First-principles data

Crystal & Case & Method & Remark & Result \\
\hline
rock-salt MgO supercell with 12 of its 16 Mg atoms replaced by Be & stress-free C2/m structure, most stable ordering found, pseudocubic frame with a ≤ b ≤ c & DFT-PBEsol & not checked against measurements; the rock-salt cell is probably only metastable; the structure is a saddle, not a minimum & lattice parameter a 3.733 Å; b 3.733 Å; c lattice parameter 4.115 Å; volume per f.u. 14.34 Å3; maximum deviation from 90° of the angles between lattice vectors 0.5 degrees \\
Pt(CH$_{3}$)$_{2}$(CO)$_{2}$ + SiH$_{2}$Cl$_{2}$ → PtH(SiHCl$_{2}$)(CH$_{3}$)$_{2}$(CO)$_{2}$ (gas phase, oxidative addition) & - & ωB97X-D3(BJ) & - & q(Pt) (Hirshfeld, reactant 1) 0.27 e; Si–H interatomic distance for the bond undergoing reaction in the second reactant 1.47 Å; MBO of the reacting Si–H bond in reactant 2 0.94; Hirshfeld partial charge on the Si atom of the second reactant 0.35 e \\